Relaxed structures from a DFT study of In on Ge's site at the perfect screw dislocation in Ge (Fd-3m)

They can include metastable forms and reference structures, such as a clean host or a free molecule. Learned potentials proposed many of the starting structures, and made any amorphous part.

The defect in the dipole's cell (Ge575In), relaxed in r2SCAN:
576
Lattice="21.2816 -19.7002 2.0054 20.7081 19.7002 -2.014 0 0 16.0607" pbc="T T T"
Ge 30.172 10.253 -0.998
Ge 27.838 9.479 -0.771
Ge 13.865 6.903 -0.66
Ge 13.87 9.362 -0.726
Ge 25.522 6.194 -0.56
Ge 16.187 10.204 -0.586
Ge 23.174 10.286 -0.567
Ge 16.186 12.665 -0.552
Ge 25.486 13.591 -0.606
Ge 18.552 6.138 -0.489
Ge 20.867 6.983 -0.478
Ge 20.856 9.443 -0.524
Ge 23.165 12.749 -0.515
Ge 18.5 13.509 -0.475
Ge 18.585 3.679 -0.341
Ge 18.476 15.969 -0.339
Ge 20.781 16.824 -0.315
Ge 20.717 19.281 -0.057
Ge 14.189 -0.474 0.05
Ge 16.447 0.379 -0.032
Ge 40.81 0.406 0
Ge 5.836 0.473 0.085
Ge 30.087 0.554 0.274
Ge 25.754 -3.662 0.41
Ge 14.114 -2.939 0.376
Ge 5.715 2.921 0.373
Ge 36.154 3.649 0.393
Ge 28.072 -2.816 0.551
In 33.738 2.741 0.639
Ge 8.046 3.671 0.629
Ge 11.835 -3.876 0.67
Ge 8.044 6.15 0.732
Ge 11.826 -6.297 0.751
Ge 30.46 -6.974 0.869
Ge 31.354 6.962 0.893
Ge 10.358 9.418 1.009
Ge 31.357 9.425 0.957
Ge 9.471 -6.986 1.088
Ge 10.358 6.951 1.091
Ge 32.775 -6.171 1.226
Ge 28.997 6.274 1.221
Ge 12.694 10.191 1.235
Ge 32.776 -3.692 1.321
Ge 28.988 3.852 1.299
Ge 26.678 10.289 1.288
Ge 26.673 12.758 1.348
Ge 7.062 -2.773 1.44
Ge 12.751 2.798 1.404
Ge 15.049 6.106 1.397
Ge 17.361 9.401 1.439
Ge 24.35 9.472 1.423
Ge 15.014 13.473 1.446
Ge 22.041 6.168 1.537
Ge 17.369 6.94 1.491
Ge 24.357 7.011 1.458
Ge 19.678 10.243 1.483
Ge 19.668 12.703 1.527
Ge 21.981 13.547 1.517
Ge 4.748 -3.641 1.563
Ge 35.114 -2.952 1.59
Ge 26.707 2.92 1.588
Ge 15.069 3.644 1.55
Ge 10.752 -0.567 1.675
Ge 19.759 2.857 1.702
Ge 22.065 3.707 1.679
Ge 21.949 16.005 1.662
Ge 34.973 -0.499 1.84
Ge 26.639 0.457 1.911
Ge 17.541 -0.453 2.037
Ge 24.381 -0.396 1.994
Ge 2.291 0.441 1.987
Ge 12.97 0.369 1.964
Ge 19.842 0.402 1.983
Ge 37.291 0.382 1.973
Ge 6.971 -0.339 2.115
Ge 20.044 -16.837 2.274
Ge 22.349 -15.983 2.295
Ge 22.24 -3.693 2.304
Ge 17.595 -2.911 2.28
Ge 24.545 -2.841 2.348
Ge 22.322 -13.524 2.435
Ge 19.961 -6.991 2.441
Ge 15.287 -3.756 2.385
Ge 37.296 2.838 2.356
Ge 4.546 3.743 2.387
Ge 17.67 -12.74 2.479
Ge 24.636 -12.683 2.511
Ge 17.663 -10.286 2.533
Ge 24.634 -10.222 2.545
Ge 19.976 -9.447 2.486
Ge 15.3 -6.214 2.526
Ge 22.274 -6.15 2.451
Ge 15.37 -13.6 2.576
Ge 26.956 -6.92 2.619
Ge 10.624 -2.893 2.616
Ge 12.984 -9.502 2.739
Ge 26.951 -9.378 2.685
Ge 12.988 -7.05 2.745
Ge 29.311 -3.649 2.688
Ge 29.293 -6.123 2.812
Ge 9.199 3.007 2.763
Ge 32.454 3.693 2.766
Ge 30.1 0.612 2.93
Ge 32.522 6.137 2.858
Ge 9.101 0.598 3.047
Ge 30.175 10.266 3.023
Ge 33.98 -7.055 3.232
Ge 8.298 -6.128 3.166
Ge 11.547 6.113 3.169
Ge 8.313 -3.654 3.284
Ge 31.622 -2.883 3.348
Ge 30.148 3.021 3.268
Ge 11.551 3.642 3.315
Ge 27.844 7.018 3.292
Ge 13.863 9.397 3.296
Ge 27.844 9.479 3.276
Ge 13.87 6.93 3.362
Ge 16.189 10.209 3.432
Ge 23.172 10.277 3.446
Ge 25.483 13.578 3.396
Ge 18.546 6.129 3.523
Ge 25.522 6.2 3.465
Ge 20.862 6.975 3.533
Ge 20.853 9.435 3.488
Ge 16.182 12.668 3.465
Ge 23.164 12.738 3.495
Ge 18.494 13.516 3.542
Ge 36.287 -3.769 3.591
Ge 3.544 -2.836 3.631
Ge 16.262 2.817 3.617
Ge 25.54 3.741 3.593
Ge 38.588 -2.91 3.691
Ge 23.236 2.894 3.709
Ge 18.574 3.668 3.669
Ge 18.471 15.978 3.681
Ge 20.776 16.827 3.705
Ge 38.53 -0.448 3.926
Ge 27.975 -0.337 3.865
Ge 3.378 -0.392 3.984
Ge 21.007 -0.42 4.022
Ge 16.308 0.37 3.99
Ge 23.29 0.439 3.99
Ge 33.965 0.391 3.989
Ge 40.834 0.404 3.987
Ge 20.693 19.282 3.986
Ge 13.988 -0.49 4.099
Ge 5.636 0.46 4.066
Ge 23.525 -16.806 4.276
Ge 18.893 -16.028 4.335
Ge 18.765 -3.729 4.305
Ge 21.071 -2.875 4.28
Ge 31.755 -0.558 4.294
Ge 18.79 -6.188 4.442
Ge 25.746 -3.638 4.422
Ge 14.111 -2.939 4.389
Ge 5.713 2.923 4.39
Ge 36.057 3.643 4.417
Ge 18.84 -13.565 4.464
Ge 25.808 -13.501 4.521
Ge 21.153 -12.717 4.454
Ge 21.145 -10.255 4.497
Ge 23.463 -9.413 4.538
Ge 16.475 -7.029 4.522
Ge 23.456 -6.951 4.484
Ge 28.062 -2.773 4.537
Ge 14.161 -12.796 4.628
Ge 16.478 -9.489 4.555
Ge 25.775 -6.106 4.581
Ge 11.778 -3.689 4.645
Ge 33.724 2.819 4.607
Ge 28.128 -12.685 4.695
Ge 14.163 -10.338 4.697
Ge 28.129 -10.228 4.709
Ge 7.991 3.86 4.684
Ge 11.781 -6.169 4.751
Ge 8 6.28 4.763
Ge 30.466 -6.983 4.889
Ge 31.345 6.986 4.911
Ge 30.457 -9.445 4.964
Ge 10.363 9.429 5.024
Ge 31.348 9.441 4.983
Ge 9.464 -6.967 5.113
Ge 10.354 6.968 5.099
Ge 32.82 -6.293 5.223
Ge 32.83 -3.871 5.296
Ge 29.035 6.159 5.258
Ge 12.692 10.211 5.278
Ge 26.658 10.315 5.302
Ge 7.074 -2.815 5.42
Ge 29.009 3.679 5.378
Ge 15.048 6.089 5.408
Ge 24.343 9.472 5.44
Ge 26.656 12.771 5.368
Ge 12.762 2.759 5.45
Ge 17.369 6.931 5.506
Ge 24.347 7.011 5.476
Ge 17.363 9.393 5.452
Ge 19.68 10.241 5.495
Ge 19.673 12.704 5.537
Ge 15.014 13.485 5.464
Ge 21.989 13.55 5.528
Ge 4.755 -3.662 5.563
Ge 35.11 -2.935 5.589
Ge 26.689 2.923 5.621
Ge 15.077 3.621 5.569
Ge 22.032 6.172 5.552
Ge 9.071 0.55 5.689
Ge 19.752 2.859 5.713
Ge 22.058 3.713 5.69
Ge 21.962 16.011 5.672
Ge 35.182 -0.467 5.906
Ge 26.833 0.474 5.895
Ge 17.536 -0.455 6.002
Ge 6.855 -0.388 5.979
Ge 24.515 -0.388 6.004
Ge 19.819 0.403 5.971
Ge 37.441 0.378 5.999
Ge 12.852 0.324 6.129
Ge 2.286 0.437 6.055
Ge 20.072 -16.842 6.297
Ge 22.37 -15.992 6.314
Ge 22.248 -3.687 6.323
Ge 17.587 -2.91 6.286
Ge 22.331 -13.531 6.449
Ge 15.282 -3.759 6.403
Ge 24.56 -2.835 6.374
Ge 37.273 2.824 6.354
Ge 4.548 3.742 6.403
Ge 17.658 -12.757 6.495
Ge 24.644 -12.688 6.527
Ge 17.651 -10.295 6.548
Ge 19.969 -9.452 6.504
Ge 19.961 -6.992 6.46
Ge 15.3 -6.217 6.533
Ge 22.277 -6.147 6.468
Ge 15.338 -13.596 6.601
Ge 24.635 -10.229 6.56
Ge 26.951 -6.949 6.627
Ge 9.202 2.874 6.629
Ge 12.977 -9.496 6.724
Ge 26.96 -9.414 6.694
Ge 12.979 -7.036 6.709
Ge 29.271 -3.658 6.673
Ge 32.51 3.638 6.735
Ge 29.274 -6.13 6.82
Ge 10.626 -3.022 6.779
Ge 32.519 6.115 6.843
Ge 31.719 -0.608 6.938
Ge 30.166 10.267 7.042
Ge 10.723 -0.612 7.063
Ge 8.277 -6.125 7.191
Ge 31.623 -3.02 7.22
Ge 11.527 6.108 7.176
Ge 33.974 -7.031 7.296
Ge 8.274 -3.656 7.332
Ge 11.511 3.635 7.297
Ge 27.831 7.034 7.261
Ge 13.87 9.36 7.301
Ge 27.834 9.485 7.264
Ge 30.194 2.881 7.389
Ge 13.865 6.902 7.368
Ge 16.188 10.201 7.441
Ge 25.486 13.591 7.424
Ge 18.552 6.137 7.541
Ge 25.519 6.197 7.474
Ge 20.856 9.444 7.506
Ge 23.174 10.287 7.463
Ge 16.188 12.661 7.472
Ge 23.165 12.749 7.515
Ge 36.276 -3.755 7.595
Ge 3.567 -2.84 7.635
Ge 16.278 2.826 7.643
Ge 25.523 3.739 7.622
Ge 20.866 6.983 7.552
Ge 18.5 13.508 7.553
Ge 38.581 -2.908 7.715
Ge 23.219 2.893 7.72
Ge 18.583 3.679 7.688
Ge 18.477 15.968 7.69
Ge 20.783 16.823 7.713
Ge 33.851 0.327 7.866
Ge 38.527 -0.453 8
Ge 3.52 -0.392 8.005
Ge 20.981 -0.421 8.01
Ge 27.853 -0.386 8.03
Ge 16.447 0.379 7.998
Ge 23.282 0.435 7.958
Ge 40.81 0.405 8.03
Ge 20.719 19.278 7.971
Ge 14.189 -0.474 8.08
Ge 5.838 0.473 8.114
Ge 23.526 -16.805 8.308
Ge 18.872 -16.022 8.326
Ge 18.756 -3.725 8.316
Ge 21.062 -2.875 8.291
Ge 30.069 0.552 8.32
Ge 25.752 -3.662 8.44
Ge 14.114 -2.938 8.406
Ge 5.721 2.922 8.403
Ge 36.072 3.62 8.43
Ge 18.841 -13.563 8.476
Ge 25.811 -13.5 8.546
Ge 21.154 -12.72 8.463
Ge 21.144 -10.261 8.509
Ge 16.466 -7.03 8.538
Ge 23.452 -6.959 8.5
Ge 18.781 -6.186 8.456
Ge 14.146 -12.778 8.649
Ge 16.472 -9.491 8.572
Ge 23.46 -9.419 8.551
Ge 25.772 -6.124 8.593
Ge 28.07 -2.816 8.585
Ge 33.756 2.757 8.57
Ge 14.145 -10.308 8.711
Ge 11.835 -3.875 8.701
Ge 8.051 3.67 8.659
Ge 28.123 -12.664 8.762
Ge 28.126 -10.211 8.755
Ge 11.825 -6.295 8.781
Ge 8.046 6.149 8.762
Ge 30.461 -6.971 8.899
Ge 31.35 6.972 8.921
Ge 30.462 -9.438 8.98
Ge 10.358 9.418 9.038
Ge 31.356 9.435 8.991
Ge 9.468 -6.976 9.124
Ge 10.359 6.951 9.12
Ge 32.776 -6.17 9.253
Ge 28.988 3.857 9.337
Ge 28.996 6.278 9.254
Ge 12.695 10.189 9.262
Ge 26.673 10.294 9.321
Ge 32.776 -3.691 9.353
Ge 12.751 2.799 9.434
Ge 15.049 6.107 9.426
Ge 26.672 12.762 9.381
Ge 7.063 -2.771 9.469
Ge 17.369 6.941 9.521
Ge 24.354 7.015 9.491
Ge 17.36 9.402 9.469
Ge 24.346 9.475 9.454
Ge 19.677 10.244 9.512
Ge 15.015 13.469 9.465
Ge 21.981 13.547 9.547
Ge 4.749 -3.64 9.593
Ge 35.108 -2.939 9.609
Ge 26.706 2.921 9.625
Ge 15.069 3.644 9.58
Ge 22.038 6.169 9.568
Ge 19.667 12.703 9.557
Ge 10.753 -0.566 9.705
Ge 19.753 2.857 9.732
Ge 22.056 3.708 9.71
Ge 21.949 16.005 9.692
Ge 34.98 -0.489 9.9
Ge 26.635 0.456 9.947
Ge 24.377 -0.397 10.026
Ge 2.293 0.44 10.015
Ge 12.97 0.371 9.995
Ge 19.841 0.402 10.014
Ge 37.3 0.373 10.012
Ge 17.54 -0.453 10.067
Ge 6.972 -0.338 10.144
Ge 20.038 -16.839 10.305
Ge 22.345 -15.984 10.326
Ge 22.236 -3.698 10.334
Ge 17.595 -2.911 10.31
Ge 15.287 -3.755 10.415
Ge 24.542 -2.844 10.378
Ge 37.254 2.823 10.392
Ge 4.549 3.742 10.414
Ge 22.321 -13.525 10.465
Ge 17.654 -12.768 10.509
Ge 24.635 -12.684 10.541
Ge 19.964 -9.462 10.516
Ge 19.954 -7.001 10.471
Ge 22.268 -6.156 10.481
Ge 15.333 -13.61 10.605
Ge 17.647 -10.305 10.563
Ge 24.633 -10.224 10.575
Ge 26.954 -6.923 10.65
Ge 15.3 -6.214 10.557
Ge 10.624 -2.891 10.647
Ge 26.949 -9.381 10.716
Ge 29.308 -3.656 10.719
Ge 32.551 3.635 10.691
Ge 12.984 -9.499 10.771
Ge 12.987 -7.047 10.776
Ge 29.291 -6.128 10.843
Ge 9.201 3.008 10.794
Ge 32.542 6.107 10.849
Ge 30.101 0.591 10.964
Ge 30.17 10.278 11.049
Ge 9.101 0.598 11.078
Ge 8.294 -6.118 11.198
Ge 11.547 6.114 11.2
Ge 33.98 -7.059 11.259
Ge 8.311 -3.647 11.316
Ge 30.198 3.001 11.257
Ge 11.552 3.643 11.346
Ge 27.844 7.021 11.324
Ge 13.862 9.398 11.326
Ge 27.842 9.482 11.306
Ge 31.62 -2.9 11.38
Ge 13.871 6.931 11.392
Ge 25.481 13.58 11.428
Ge 25.521 6.202 11.494
Ge 20.851 9.437 11.518
Ge 16.188 10.212 11.46
Ge 23.169 10.279 11.477
Ge 16.18 12.671 11.492
Ge 23.162 12.74 11.527
Ge 36.287 -3.777 11.604
Ge 16.259 2.818 11.648
Ge 25.529 3.744 11.62
Ge 18.544 6.131 11.553
Ge 20.86 6.976 11.564
Ge 18.494 13.516 11.572
Ge 38.588 -2.913 11.718
Ge 3.544 -2.836 11.661
Ge 23.227 2.893 11.736
Ge 18.571 3.67 11.7
Ge 18.469 15.977 11.711
Ge 20.774 16.828 11.735
Ge 27.971 -0.344 11.899
Ge 38.536 -0.453 11.965
Ge 3.378 -0.392 12.014
Ge 16.308 0.371 12.02
Ge 23.288 0.439 12.022
Ge 33.965 0.362 12.038
Ge 40.838 0.401 12.015
Ge 20.693 19.282 12.017
Ge 13.988 -0.489 12.13
Ge 21.005 -0.421 12.052
Ge 5.636 0.46 12.096
Ge 23.529 -16.807 12.301
Ge 18.861 -16.031 12.349
Ge 18.765 -3.731 12.335
Ge 21.071 -2.877 12.311
Ge 31.75 -0.584 12.332
Ge 14.112 -2.938 12.42
Ge 5.712 2.923 12.42
Ge 18.832 -13.569 12.496
Ge 21.148 -12.722 12.483
Ge 21.14 -10.26 12.527
Ge 23.452 -6.955 12.514
Ge 18.79 -6.19 12.473
Ge 25.742 -3.643 12.451
Ge 36.064 3.635 12.469
Ge 25.808 -13.502 12.55
Ge 16.478 -9.492 12.587
Ge 23.458 -9.418 12.567
Ge 16.476 -7.03 12.552
Ge 25.771 -6.111 12.611
Ge 28.058 -2.783 12.569
Ge 33.737 2.794 12.603
Ge 14.164 -12.792 12.664
Ge 28.128 -12.688 12.725
Ge 14.163 -10.335 12.73
Ge 28.127 -10.231 12.739
Ge 11.778 -3.688 12.676
Ge 7.991 3.86 12.715
Ge 11.781 -6.167 12.783
Ge 8 6.279 12.794
Ge 30.463 -6.99 12.92
Ge 31.354 6.971 12.918
Ge 30.456 -9.45 12.993
Ge 31.35 9.433 12.991
Ge 9.462 -6.959 13.142
Ge 10.354 6.967 13.129
Ge 10.362 9.428 13.056
Ge 32.819 -6.306 13.252
Ge 32.83 -3.888 13.326
Ge 29.044 6.149 13.279
Ge 12.691 10.21 13.31
Ge 26.658 10.315 13.333
Ge 29.028 3.668 13.379
Ge 15.048 6.091 13.44
Ge 26.656 12.771 13.399
Ge 7.072 -2.813 13.452
Ge 12.762 2.76 13.482
Ge 17.368 6.935 13.538
Ge 24.347 7.012 13.506
Ge 17.361 9.398 13.483
Ge 24.342 9.472 13.47
Ge 19.68 10.242 13.526
Ge 15.014 13.481 13.497
Ge 4.754 -3.66 13.595
Ge 35.119 -2.969 13.605
Ge 26.695 2.922 13.632
Ge 15.077 3.622 13.601
Ge 22.032 6.172 13.581
Ge 19.671 12.704 13.568
Ge 21.988 13.551 13.559
Ge 9.07 0.55 13.72
Ge 19.75 2.859 13.743
Ge 22.055 3.713 13.72
Ge 21.959 16.012 13.703
Ge 35.198 -0.522 13.93
Ge 26.835 0.474 13.928
Ge 17.535 -0.456 14.032
Ge 6.853 -0.386 14.011
Ge 24.516 -0.389 14.034
Ge 19.819 0.403 14.001
Ge 37.441 0.378 14.031
Ge 2.286 0.437 14.085
Ge 12.852 0.324 14.16
Ge 20.064 -16.843 14.307
Ge 22.364 -15.994 14.33
Ge 17.587 -2.911 14.316
Ge 15.282 -3.759 14.433
Ge 22.249 -3.688 14.353
Ge 24.561 -2.836 14.404
Ge 37.309 2.829 14.394
Ge 4.542 3.741 14.43
Ge 22.328 -13.535 14.477
Ge 17.656 -12.759 14.53
Ge 19.968 -9.454 14.535
Ge 19.961 -6.993 14.491
Ge 22.277 -6.148 14.499
Ge 15.337 -13.601 14.638
Ge 24.64 -12.693 14.555
Ge 17.651 -10.297 14.581
Ge 24.63 -10.236 14.589
Ge 15.301 -6.218 14.563
Ge 26.953 -9.425 14.723
Ge 12.979 -7.037 14.739
Ge 26.942 -6.963 14.657
Ge 29.255 -3.687 14.701
Ge 9.2 2.874 14.661
Ge 32.479 3.653 14.677
Ge 12.978 -9.498 14.757
Ge 10.626 -3.022 14.809
Ge 29.261 -6.151 14.851
Ge 32.512 6.109 14.857
Ge 31.715 -0.667 14.962
Ge 10.723 -0.612 15.094
Ge 8.277 -6.124 15.223
Ge 31.6 -3.062 15.245
Ge 11.527 6.109 15.207
Ge 33.974 -7.033 15.328
Ge 11.51 3.635 15.328
Ge 27.837 7.027 15.286
Ge 8.273 -3.655 15.364
Ge 30.194 2.883 15.398
Ge 36.278 -3.762 15.629
Ge 25.531 3.737 15.641
Ge 38.58 -2.909 15.746
Ge 3.565 -2.839 15.667
Ge 16.279 2.826 15.674
Ge 23.224 2.893 15.745
Ge 33.848 0.248 15.824
Ge 38.529 -0.455 16.031
Ge 3.518 -0.391 16.037
Ge 20.982 -0.42 16.04
Ge 23.284 0.436 15.987
Ge 27.865 -0.384 16.058
Ge 23.518 -16.805 16.331
Ge 18.894 -16.022 16.342
Ge 18.757 -3.724 16.346
Ge 21.064 -2.875 16.321
Ge 18.845 -13.562 16.508
Ge 21.156 -12.718 16.492
Ge 21.146 -10.258 16.54
Ge 23.453 -6.958 16.531
Ge 18.782 -6.185 16.487
Ge 25.808 -13.501 16.576
Ge 16.473 -9.49 16.604
Ge 23.462 -9.418 16.581
Ge 16.467 -7.029 16.568
Ge 25.773 -6.124 16.623
Ge 14.146 -12.787 16.689
Ge 14.147 -10.316 16.742
Ge 28.121 -12.666 16.793
Ge 28.124 -10.213 16.786
Ge 30.46 -9.44 17.012
